Task: estimate the r²SCAN+rVV10 result for interstitial W in ZnTe (space group F-43m) (remark: this charge state isn't settled).
Answer: minimum W–Zn interatomic distance in charge state -2 2.52 Å